Computed values

Within PBE0, In2GaAlP3Bi (Cm) is found to have an atomic volume of 25 A^3/atom. Within DFT (PBEsol), BAl3P3As (P3m1) is found to have an atomic volume of 19 A^3/atom.